First-principles data

## amorphous SiO₂ surface with an OH density of 4.1 nm⁻², MoCl5 adsorbed on a full inhibitor layer of butanoic acid (bound by nPrCOOH + OH* → C4H7O2* + H2O; 3.4 per nm²), at a gas pressure of 10 Pa, in a 1.45 nm² simulation cell
transition-state theory on HSE06-D3(BJ)//r2SCAN+rVV10 results
remark: not checked against measurements; one patch of a glass that a learned potential made; the slab has a lower form; with estimated vibrations
log10 of the equilibrium fractional coverage by the intact molecule, ignoring reactions (400 °C): -4.0

## O-terminated TiN(111) with 1 ML O on the sites of the next N layer and H on 1/3 of the O atoms, Mo(CO)6 adsorbed, at a gas pressure of 10 Pa, in a 0.93 nm² simulation cell
transition-state theory on rev-vdW-DF2//r2SCAN+rVV10 results
remark: not checked against measurements
log10 of the equilibrium fractional coverage by the intact molecule, ignoring reactions (250 °C): -9.4

## clean (111) facet of Cu, tetrakis(dimethylamido)hafnium adsorbed on a full inhibitor layer of butylamine (bound by BuNH2 → C4H10N* + ½ H2; 6.1 per nm²), at a gas pressure of 10 Pa, in a 1.48 nm² simulation cell
transition-state theory on r2SCAN+rVV10 results
remark: not checked against measurements; with estimated vibrations
log10 of the equilibrium fractional coverage by the intact molecule, ignoring reactions (250 °C): -11.5

## bare W(110), methoxo(methyl)bis(methylcyclopentadienyl)hafnium adsorbed on a full inhibitor layer of ethanol (bound by EtOH → C2H5O* + ½ H2; 6.7 per nm²), less one molecule per cell,, 1.48 nm² cell, gas at 10 Pa
transition-state theory on optB88-vdW//r2SCAN+rVV10 results
remark: not checked against measurements; the reference layer relaxed to a lower form; with estimated vibrations
log10 of the equilibrium fractional coverage by the intact molecule, ignoring reactions (250 °C): -7.6

## a-Si₃N₄ with 4.3 NH₂/nm² and 4.3 NH/nm², MoCl5 adsorbed on a full inhibitor layer of 1,2,4-triazole (bound by triazole + NH2* → C2H2N3* + NH3; 3.4 per nm²), at a gas pressure of 10 Pa, in a 1.16 nm² simulation cell
transition-state theory on optB88-vdW//r2SCAN+rVV10 results
remark: not checked against measurements; one patch of a glass that a learned potential made; the slab has a lower form; with estimated vibrations
log10 of the equilibrium fractional coverage by the intact molecule, ignoring reactions (400 °C): -3.6

## clean (0001) facet of Ru, (benzene)(1,3-cyclohexadiene)ruthenium adsorbed on a full inhibitor layer of acetylacetone (enol) (bound by Hacac → C5H7O2* + ½ H2; 2.5 per nm²), less one molecule per cell,, at a gas pressure of 10 Pa, in a 1.57 nm² simulation cell
transition-state theory on rev-vdW-DF2//r2SCAN+rVV10 results
remark: not checked against measurements; with estimated vibrations
log10 of the equilibrium fractional coverage by the intact molecule, ignoring reactions (250 °C): -7.4

## Si₀.₅Ge₀.₅(100)(2×1) at 1 ML Cl coverage (one Cl on each dimer atom), Ge2H6 adsorbed, at a gas pressure of 10 Pa, in a 1.22 nm² simulation cell
transition-state theory on optB88-vdW//r2SCAN+rVV10 results
remark: not checked against measurements; a lower, reacted state exists; one random arrangement of the alloy
log10 of the equilibrium fractional coverage by the intact molecule, ignoring reactions (250 °C): -8.9

## clean (0001) facet of Co, bis(ethylcyclopentadienyl)ruthenium adsorbed on a full inhibitor layer of butanal (bound by butanal → C4H7O* + ½ H2; 6.1 per nm²), at a gas pressure of 10 Pa, in a 1.47 nm² simulation cell
transition-state theory on optB88-vdW//r2SCAN+rVV10 results
remark: not checked against measurements; with estimated vibrations
log10 of the equilibrium fractional coverage by the intact molecule, ignoring reactions (250 °C): -8.7

## clean (110) facet of Mo, tetrakis(dimethylamido)hafnium adsorbed, at a gas pressure of 10 Pa, in a 1.12 nm² simulation cell
transition-state theory on optB88-vdW//r2SCAN+rVV10 results
remark: not checked against measurements
log10 of the equilibrium fractional coverage by the intact molecule, ignoring reactions (250 °C): 0.0

## amorphous MoO₃, OH coverage 4.1 nm⁻² (native MoOx model), MoO2Cl2 adsorbed on a full inhibitor layer of aniline (bound by aniline + OH* → C6H6N* + H2O; 2.7 per nm²), less one molecule per cell,, at a gas pressure of 10 Pa, in a 1.46 nm² simulation cell
transition-state theory on optB88-vdW//r2SCAN+rVV10 results
remark: not checked against measurements; a structure isn't fully relaxed; one patch of a glass that a learned potential made; with estimated vibrations
log10 of the equilibrium fractional coverage by the intact molecule, ignoring reactions (400 °C): -4.6

## H-terminated Si(100)-(2×1), one H per surface dimer atom, TiBr4 adsorbed, at a gas pressure of 10 Pa, in a 1.18 nm² simulation cell
transition-state theory on rev-vdW-DF2//r2SCAN+rVV10 results
remark: not checked against measurements
log10 of the equilibrium fractional coverage by the intact molecule, ignoring reactions (250 °C): -10.0

## amorphous Al₂O₃ surface with an OH density of 7.2 nm⁻², H2 adsorbed on a full inhibitor layer of acetylacetone (enol) (bound by Hacac + OH* → C5H7O2* + H2O; 3.6 per nm²), at a gas pressure of 10 Pa, in a 1.11 nm² simulation cell
transition-state theory on rev-vdW-DF2//r2SCAN+rVV10 results
remark: r2SCAN+rVV10 missed its lab check on layers' densities and losses; one patch of a glass that a learned potential made; the slab has a lower form
log10 of the equilibrium fractional coverage by the intact molecule, ignoring reactions (250 °C): -8.0